Computed values

* 3C-SiC (F-43m), Ta at the C position: r2SCAN minimum Ta–C interatomic distance in charge state +3 2.12 Å, magnitude of the Ta displacement from its lattice site for defect charge +3 1.36 Å, minimum Ta–C interatomic distance in charge state +2 2.26 Å, magnitude of the Ta displacement from its lattice site for defect charge +2 1.12 Å, minimum Ta–Si interatomic distance in charge state +1 2.30 Å, magnitude of the Ta displacement from its lattice site for defect charge +1 0.95 Å